Simulation summary

## ZrMo2O8 (Pmn21)
r2SCAN+rVV10 results
formation energy per atom: -2.52 eV per atom